Calculated properties

When a Si-on-Te substitution in stannite-type Cu₂HgSnTe₄ (substituted fraction x = 1/16) is calculated with HSE06, the computed HOMO-LUMO gap is 0.000 eV.
When the (100) surface of LaPtGe3 [I4mm] (9.0 Å film) is calculated with r2SCAN (remark: doubtful), the DOS within ~0.2 eV of E<sub>F</sub> is 0.272 states/eV per atom.
We ran r2SCAN+SOC on SrFe<sub>2</sub>PAs [I4mm] and found that its DOS within ~0.4 eV of E<sub>F</sub> is 0.617 states/eV per atom.
When a neutral Ba vacancy in BaZn3Ga [I4mm] (25-atom cell) is calculated with r2SCAN+SOC, the DOS within ~0.4 eV of E<sub>F</sub> is 0.490 states/eV per atom.
We ran r2SCAN+rVV10 on Pb substituting for Na (site 1 of 2) in Na2TlSbI6 [R3] (1 in 8) (remark: doubtful: it includes the strain energy of another functional's geometry) and found that its ΔE<sub>sub</sub> is 2.64 eV.
When a neutral Pt-on-Ga antisite defect (Pt<sub>Ga</sub>) (8-fold site) in Sr<sub>2</sub>MgPt<sub>4</sub>Ga<sub>3</sub> [P-4m2] (40-atom supercell) is calculated with r2SCAN, the DOS within ~0.4 eV of E<sub>F</sub> is 0.423 states/eV per atom.
We ran HSE12s on the (11-20) surface of RhPt<sub>3</sub> [R-3m] (8.2 Å slab) and found that its DOS within ~0.2 eV of E<sub>F</sub> is 1.072 states/eV per atom.
When V<sub>3</sub>Fe<sub>2</sub> [P4/mmm] is calculated with r2SCAN (remark: doubtful), the net spin moment is 0.29 Bohr magnetons per atom.
When a neutral Ta monovacancy (V<sub>Ta</sub>) (site 1 of 2) in Ta<sub>2</sub>W<sub>2</sub>SSe<sub>7</sub> [P3m1] (vs. pure elements, 48 atoms/cell) is calculated with r2SCAN+D3(BJ), the defect formation energy is 4.10 eV.
When Co<sub>2</sub>Pd<sub>3</sub> [R-3m] is calculated with r2SCAN, the lattice parameter a is 2.694 Å and the c is 32.25 Å.
When a neutral N monovacancy (V<sub>N</sub>) (next to 2 Sc and 4 Zr) in Sc<sub>3</sub>Zr<sub>5</sub>N<sub>8</sub> [R-3m] (vs. pure elements, 32 atoms/cell) is calculated with MACE-MPA-0 (machine-learned potential), the defect formation energy is 3.76 eV.
When Ti<sub>3</sub>Rh<sub>6</sub>Sn<sub>2</sub>Ge [Immm] is calculated with HSE06, the computed E<sub>gap</sub> is 0.00 eV.
We ran r2SCAN+SOC on TaMoS4 [Pc] and found that its DOS within ~0.4 eV of E<sub>F</sub> is 0.432 states/eV per atom.
When Al substituting for Mg in Mg2C3 [C2/m] (1 in 24) is calculated with HSE06 (remark: doubtful: it includes the strain energy of another functional's geometry), the ΔE<sub>sub</sub> is 1.88 eV.
When the (110) surface of In<sub>2</sub>Te [C2/m] (8.2 Å slab) is calculated with HSE06, the EA is 4.15 eV.
We ran HSE06 on the (11-20) surface of TaVB<sub>4</sub> [P6/mmm] (9.1 Å slab) and found that its DOS within ~0.2 eV of E<sub>F</sub> is 0.248 states/eV per atom.
When a substitutional Rb impurity at the Ba site (Rb<sub>Ba</sub>) in Ba<sub>2</sub>LaNbO<sub>6</sub> [C2/m] (substituted fraction x = 1/6) is calculated with r2SCAN, the computed largest energy gap near the Fermi level is 3.579 eV and the computed HOMO-LUMO gap is 0.000 eV.
When the (010) surface of Mn6Ga5Al [Cmmm] (17.1 Å film) is calculated with PBEsol, the E<sub>surf</sub> is 1.76 J/m^2.
We ran WC on Ti<sub>2</sub>PdZn [I4/mmm] and found that its DOS within ~0.4 eV of E<sub>F</sub> is 1.146 states/eV per atom.
When As substituting for S in ZrSn2S6 [P-31m] (1 in 18) is calculated with LDA (remark: doubtful: it includes the strain energy of another functional's geometry), the ΔE<sub>sub</sub> is 1.96 eV.
We ran MEAM (force field) on NiCu6 [C2/m] and found that its Voigt–Reuss–Hill shear modulus is 56.63 GPa, its polycrystalline Young's modulus (Hill) is 150.7 GPa, its Hill-averaged Poisson ratio is 0.331, its longitudinal wave speed c<sub>L</sub> in a polycrystal is 5.004 km s⁻¹, its transverse acoustic velocity v<sub>T</sub> in polycrystalline form is 2.516 km s⁻¹ and its Debye temperature Θ<sub>D</sub> from the average sound velocity is 370.4 K.
We ran PBEsol on the (11-20) surface of Zr<sub>3</sub>O [P6<sub>3</sub>22] (5.6 Å slab) and found that its workfunction is 3.37 eV.
We ran r2SCAN on a neutral Ba monovacancy (V<sub>Ba</sub>) in BaSr<sub>2</sub>Ca<sub>3</sub> [P4/mmm] (24-atom supercell) and found that its average displacement of first-nearest-neighbor atoms away from the defect site is -0.178 Å and its maximum atomic displacement in the host lattice is 0.379 Å.
We ran r2SCAN on the (001) surface of Rb<sub>2</sub>CoO<sub>3</sub> [Cmce] (13.0 Å slab) (remark: not the ground state; doubtful: the cells may be in different spin or electronic states, so their differences needn't come from the stated change) and found that its E<sub>surf</sub> is 0.37 J/m^2.